Simulation summary

- TaSnS4 (tantalum tin sulfide) [P2/m, No. 10]: PBE+D3(BJ) avg. interlayer spacing 5.628 angstrom
- Sb2SeTe2 [Pm]: PBE+D3(BJ) avg. interlayer spacing 9.768 angstrom
- WMoSe4 [C2/m]: PBE+D3(BJ) avg. interlayer spacing 6.368 angstrom
- Ge1 Sb2 Se2 Te2 [Cm, No. 8]: rVV10 avg. interlayer spacing 13.61 angstrom
- Hf2Se3S3 [Pm]: PBE+D3(BJ) avg. interlayer spacing 9.033 angstrom
- NbWS4 [Cm]: PBE+D3(BJ) avg. interlayer spacing 5.877 angstrom
- AuTlI4 (gold thallium iodide) [P2_1/c, No. 14]: rev-vdW-DF2 avg. interlayer spacing 5.950 angstrom
- TaWTe4 (tantalum tungsten telluride) [Cm, No. 8]: PBE+D3(BJ) avg. interlayer spacing 6.681 angstrom
- W2MoS6 (tungsten molybdenum sulfide) [Cm, No. 8]: PBE+D3(BJ) avg. interlayer spacing 6.016 angstrom
- Sb4 Se3 Te3 [Pm, No. 6]: r2SCAN+D3(BJ) avg. interlayer spacing 9.987 angstrom
- SnPt2Se6 [C2/m]: PBE+D3(BJ) avg. interlayer spacing 5.157 angstrom
- TaZrS4 (tantalum zirconium sulfide) [P2/m, No. 10]: PBE+D3(BJ) avg. interlayer spacing 5.742 angstrom